Simulation summary

crystal & case & method & remark & result \\
\hline
unsupported 2-cation-layer Hf$_{0.5}$Zr$_{0.5}$O$_{2}$ (001) slab cleaved from the tetragonal P42/nmc phase & indexed on a 3.6 × 3.6 × 5.2 Å cell, Hf and Zr in alternate planes, in-plane lattice relaxed, with areas as cut, bare, held to its symmetry & r2SCAN on r2SCAN+rVV10 geometries & not checked against measurements; keeps its phase only while its symmetry is held & E$_{surf}$ (mean of both faces) 0.7 J/m^2; E$_{rel}$ (reference: bulk monoclinic P21/c) 712.9 meV per cation; magnitude of the vacuum-level offset between the two faces 0.00 eV \\
vacuum-separated ZrO$_{2}$ (100) slab containing 6 cation planes and constructed from the non-centrosymmetric orthorhombic structure (space group Pca2_1) & polar axis c, with 1 × (O replaced by NH) on each face per 26 Å² cell & r2SCAN on r2SCAN+rVV10 geometries & not checked against measurements & E$_{surf}$ (mean of both faces, relative to the crystal and free NH3 and H2O at 0 K) 2.2 J/m^2; energy above the monoclinic bulk (space group P21/c), with NH$_{3}$ and H$_{2}$O referenced to the free molecules at 0 K 641.8 meV per cation; parent bulk phase energy with the monoclinic (P21/c) bulk set to zero 50.0 meV per cation; surface functionalization energy per O replaced by NH (from the bare film, reactant NH$_{3}$, byproduct H$_{2}$O, negative if downhill) 1.133 eV \\
vacuum-separated HfO$_{2}$ (100) slab containing 6 cation planes and constructed from the non-centrosymmetric orthorhombic structure (space group Pca2_1) & polar axis c, with 2 HF taken up on each face per 25 Å² cell & HSE06 on r2SCAN+rVV10 geometries & not checked against measurements & E$_{surf}$ (mean of both faces, relative to the crystal and free HF at 0 K) -0.8 J/m^2; E$_{rel}$ w.r.t. monoclinic P21/c bulk and HF(g) at 0 K -142.3 meV per cation; parent bulk phase energy with the monoclinic (P21/c) bulk set to zero 72.4 meV per cation; mean HF uptake energy per molecule, relative to the adsorbate-free film (negative if downhill) -1.846 eV \\